Computed values

crystal; space group; system; functional; result
Cu2CdSiS4; I-42m; -; HSE06 with spin-orbit coupling; "HSE06 Rashba fraction of the CBM spin texture 0.00 %; valley splitting Δv of the valence band edge at the HSE06 level 0.000 meV; direct–fundamental bandgap difference ΔEg in HSE06 with SOC 0.00 eV"
CrNb4S4; I4/m; (310) surface; DFT (r2SCAN); surface energy γ 1.01 J/m²
TlCdB₅O₁₀; P2₁/c; (1 1 1̄) face; DFT (r2SCAN); surface energy γ 0.79 J/m²
CuInSiS₄; I4̄; -; r²SCAN+rVV10; ΔHf -0.68 eV per atom
MgSi₂O₅; P2/c; (0 1 0) face; DFT (r2SCAN); ionization energy 7.56 eV
KHg₂InS₄; I222; -; DFT (r2SCAN); "ionisation energy of a hydrogen-like donor 74.1 meV; effective Bohr radius of a hydrogenic donor 11.6 Å; effective static dielectric constant seen by a point charge 8.6"
Y2MoO6; P2/c; -; r²SCAN+U; magnetization M 0.00 μB/atom
CaY₂HfSe₆; C2/m; -; r²SCAN+rVV10; K0 36 GPa
wulfenite (PbMoO4); I41/a; -; hybrid DFT (HSE06); "calculated lowest direct bandgap 3.77 eV; bandgap calculated with spin–orbit coupling (SOC) 3.48 eV"
Pt6Cu3H; Pmmn; -; DFT (r2SCAN); K0 220 GPa
BSF; P3̄m1; -; optB86b-vdW; "sliding barrier ΔE_slide 0.90 meV/Å²; sliding barrier ΔE_slide (larger value if there are two inequivalent gaps) 1.17 meV/Å²"
Li₂CdGeO₄; I4̄2m; -; hybrid DFT (HSE06); ΔHf -1.81 eV per atom
KLa2Te3; P-3m1; -; r²SCAN+rVV10; "G 20 GPa; Young's modulus of elasticity 51 GPa"
Mg₃Zr₄Si₂; Amm2; (0 0 1) face; DFT (r2SCAN); surface energy γ 0.77 J/m²
MoTe₅O₁₈; P3̄; -; hybrid DFT (HSE06); calculated E_gap 3.16 eV
RbLaRu₄As₄; P4/mmm; -; DFT (r2SCAN); "surface energy γ of the lowest-energy face in its most stable termination 0.36 J/m²; work function of the most stable termination of the lowest-energy surface 0.92 eV"